Ni₂Si (010) surface (Pmmn), slab thickness = 3.8 Å | HSEsol | work function φ 5.09 eV [experimental value: Ni2Si (Pnma): work function = 4.94 eV]
Cu₂BSe₃ (100) surface (Cmc2₁), slab thickness = 5.5 Å | BEEF-vdW | work function φ 5.47 eV